DFT results

At the HSE level, a silver atom occupying a silicon lattice site in zinc-blende SiGe (space group F-43m) (an ordered alloy, charge +1, spin 1, about Cs symmetry, nucleus: Ge with 3 Si at 2.37 to 2.40 Å and 1 Ag at 2.53 Å, 4.16 Å from the atom with the most spin, mean of 2 alike) shows a site spin magnetisation (Voronoi-cell integration) of 0.255 electrons, a spin-up minus spin-down s occupation in the atom's PAW sphere of 0.013 electrons, a PAW-sphere p spin population of the atom of 0.137 electrons and a d-orbital spin population in the atom's PAW sphere of 0.003 electrons.

At the r2SCAN on HSE06 geometries level, a gallium-on-phosphorus antisite defect in cubic GaP (charge -1, spin 1/2, about Cs symmetry, nucleus: P with 4 Ga at 2.35 to 2.37 Å, 3.97 Å from the atom with the most spin) shows a site spin magnetisation (Voronoi-cell integration) of 0.034 electrons.